DFT results

| Formula | Theory | Energy relative to the initial configuration [eV] |
|---|---|---|
| Si: the Si(001) surface with 2 Sn and 2 H added, structure 32de52 | PBEsol | -0.68 |